* reaction Ni(Me-amd)2* → Ni(CH3NC(CH3)NCH2)(Me-amd)* + H* on Ni-terminated δ-Ni2Si(100) (axes b < a < c), Me-amd: N,N'-dimethylacetamidinate: harmonic transition-state theory on r²SCAN+rVV10//rev-vdW-DF2 (remark: the same calculation in rev-vdW-DF2 missed its lab check on barriers) log10 of the rate constant of the forward reaction in s⁻¹ at 200 °C 5.9, log10 of the rate constant of the forward reaction in s⁻¹ at 300 °C 7.1, log10 of the rate constant of the forward reaction in s⁻¹ at 400 °C 8.0, lg(k_rev/s⁻¹) at 300 °C, site-normalised, unit coverages 5.9, log10 of the reactive sticking probability at 300 °C 0.0
* CH3CHCH2* dissociation to CH3CCH2* + H* at the (110) surface of molybdenum: harmonic transition-state theory on optB88-vdW//rev-vdW-DF2 (remark: the same calculation in rev-vdW-DF2 missed its lab check on barriers) log10 of the rate constant of the forward reaction in s⁻¹ at 200 °C 9.5, log10 of the rate constant of the forward reaction in s⁻¹ at 300 °C 10.2, log10 of the rate constant of the forward reaction in s⁻¹ at 400 °C 10.7, lg(k_rev/s⁻¹) at 300 °C, site-normalised, unit coverages 4.9, log10 of the reactive sticking probability at 300 °C 0.0
* dissociation of Ru(TMM)(CO)2* into Ru(CO)2* and TMM* on Ru(10-15), tmm: trimethylenemethane: harmonic transition-state theory on r²SCAN+rVV10//rev-vdW-DF2 (remark: the same calculation in rev-vdW-DF2 missed its lab check on barriers; the saddle is mainly another motion than the bond's breaking) log10 of the rate constant of the forward reaction in s⁻¹ at 200 °C 9.9, log10 of the rate constant of the forward reaction in s⁻¹ at 300 °C 10.4, log10 of the rate constant of the forward reaction in s⁻¹ at 400 °C 10.8, lg(k_rev/s⁻¹) at 300 °C, site-normalised, unit coverages 9.4
* RhH(PF3)4* + H* → Rh(PF3)4* + H2* on Si-terminated RhSi(011) (MnP-type, b < a < c): harmonic transition-state theory on r²SCAN+rVV10//rev-vdW-DF2 (remark: the same calculation in rev-vdW-DF2 missed its lab check on barriers) log10 of the forward rate constant in s⁻¹ at 200 °C, per site at unit coverages 7.6, log10 of the forward rate constant in s⁻¹ at 300 °C, per site at unit coverages 8.4, log10 of the forward rate constant in s⁻¹ at 400 °C, per site at unit coverages 8.9, lg(k_rev/s⁻¹) at 300 °C, site-normalised, unit coverages 2.9